First-principles data

compound, space group, functional, average electron effective mass [m_0]
C₅H₆N₃Br, P-1, r²SCAN+rVV10, 3.60
KHgRuBr₆ (potassium mercury ruthenium bromide), P312, r²SCAN+rVV10, 3.20
cobalt disulphide (CoS₂), Pnma, DFT-r2SCAN, 1.30
RbTl₂TaSe₄ (rubidium thallium tantalum selenide), I-42m, r²SCAN+rVV10, 1.40
BaHfN₂ (barium hafnium nitride), P4/nmm, DFT-r2SCAN, 0.33
Ca₃CoMnO₆ (calcium cobalt manganese oxide), C2/c, r²SCAN+U, 5.00
Zr2ON2, Pnma, DFT-r2SCAN, 0.74
Li2UV2S6, C2/m, DFT-r2SCAN, 4.20
KNa2TlCl6, R3, r²SCAN+rVV10, 1.60
C₁₁H₁₂F₃NO₂, P2₁, r²SCAN+rVV10, 6.10
Th₂TaNbN₆ (thorium tantalum niobium nitride), P2₁/c, DFT-r2SCAN, 0.37
Rb2VF4, I4/mmm, r²SCAN+U, 0.53
TlHg₂InF₈ (thallium mercury indium fluoride), P-1, DFT-r2SCAN, 2.10
CuIn₃As₂Se₂, P-4m2, HSE06+SOC, 0.05
Sb₂TeBr, R-3m, r²SCAN+rVV10, 0.15
Rb₂CaZnF₆ (rubidium calcium zinc fluoride), Fm-3m, DFT-r2SCAN, 0.51
MgRh2RuO6, R3, DFT-r2SCAN, 2.90
C9H13NO3, P-1, r²SCAN+rVV10, 4.20
Ca2TeF2, I4/mmm, DFT-r2SCAN, 1.20
Tl3YAs2O6, P-3m1, DFT-r2SCAN, 2.80
Na2BiPaO6, R3, DFT-r2SCAN, 1.20
Tl₂TeI₆, P2₁/c, r²SCAN+rVV10, 0.90
C₁₆H₂₈Cl₂N₄NiO₈, P-1, r²SCAN+rVV10, 44.00
CeThN₂Te, I4mm, DFT-r2SCAN, 20.00
RbInI₄ (rubidium indium iodide), R3c, r²SCAN+rVV10, 1.10
Sr₃Se₂S, Immm, r²SCAN+rVV10, 0.40
Y₂SeF₄, R-3m, DFT-r2SCAN, 0.56
SrHf4N6, Cmcm, DFT-r2SCAN, 0.69
Y₃CuGeS₇, P6₃, DFT-r2SCAN, 0.79
Sr₃Ga₂O₆ (strontium gallium oxide), I4/mmm, DFT-r2SCAN, 0.41
Na4AlSbO6, C2, DFT-r2SCAN, 0.42
C₆H₂₀N₂S₆, P2/c, r²SCAN+rVV10, 2.40